formula & system & theory & remark & ¹¹⁵In NMR quadrupolar coupling parameter C_Q [MHz] & asymmetry parameter η of the electric field gradient tensor \\
\hline
melt-quenched amorphous InGaZnO$_{4}$ (quench rate 3 K/ps) & In atom (bonded to 6 O; 3.24 Å from the defect) at interstitial H (charge -1; as H on metal; nearest metals In at 1.8 Å, Ga at 2.7 Å, Zn at 2.9 Å, Ga at 2.9 Å and In at 2.9 Å) & DFT (r2SCAN) & such values missed their lab check, which had only other elements; a learned potential made the glass; usually not the lowest form at this charge; includes a lasting rearrangement of the glass & 218 & 0.54 \\